DFT results

Q: What does PBEsol give for h-BN-like ZnO with 4.17% Zr and 4.17% compensating vacancies on the cation sublattice, constrained to be planar (relaxed lattice parameters and positions (zero stress), one Zn44Zr2O48 SQS, no configurational averaging) (remark: not checked against measurements)?
A: The lattice parameter a is 3.423 Å and the lattice constant c is 4.490 Å.

Q: What does HSE06 on r2SCAN geometries give for an O atom (bonded to 1 In and 2 Ga; 2.77 Å from the defect) at an O vacancy holding one H (charge -1; as H on metal; the missing O was bonded to 3 Ga; nearest metals Ga at 1.9 Å, Ga at 2.1 Å, Ga at 2.2 Å, Ga at 3.2 Å and Ga at 3.3 Å) in amorphous In-Ga-O with In:Ga = 1:5 (remark: such values missed their lab check; a learned potential made the glass; metals trap two of the electrons, and in HSE06 such forms are almost never as stable as charge +1; the sign means little, as η is near 1)?
A: The ¹⁷O quadrupole coupling C_Q (eQV_zz/h) is 5.18 MHz.

Task: estimate the r2SCAN on r2SCAN+rVV10 geometries result for a surface Ru atom (bonded to 9 Ru, and to C of the adsorbate; 1.2 Å below the adsorbate-free surface's top heavy atom) beside reacted Hf(MeCp)2Me(OMe) (split into C13H17HfO (on O) and CH3 (on Ru)) on Ru(0001)-p(2×2)-O (θ = 1/4, hcp sites) (0.57 nm⁻² coverage) (remark: other products may be lower).
Answer: ground-state QTAIM charge of Ru 0.13 e and Bader charge of Ru with the core hole (hole charge included) -0.21 e

Q: What does r2SCAN+rVV10 give for titanium cluster containing 2 atoms, supported on silver(111) (lowest-energy isomer identified, without surface reaction) (remark: this method missed its lab check)?
A: The binding energy per atom relative to isolated adatoms (positive = bound) is 0.34 eV, the adatom detachment energy (one atom, final state an isolated adatom) is 0.68 eV, the formation energy per atom with respect to bulk metal is 1.99 eV and the average binding energy per atom of the supported cluster, free-atom reference (positive = bound) is 2.89 eV.